Calculated properties

| Crystal | Method | Result |
|---|---|---|
| twin boundary in MoP (WC-type, twin plane (325̄2)) | DFT-r2SCAN | shortest Mo-Mo distance 2.72 Å; shortest Mo-P distance 2.30 Å; shortest P-P distance 2.68 Å |
| Σ37 (743)[-111] symmetric tilt grain boundary in bcc Mo | DFT-r2SCAN | shortest Mo-Mo distance 2.51 Å |
| (203)[010] symmetric tilt grain boundary in C11b MoSi₂ | DFT-r2SCAN | shortest Mo-Mo distance 3.10 Å; shortest Mo-Si distance 2.42 Å; shortest Si-Si distance 2.23 Å |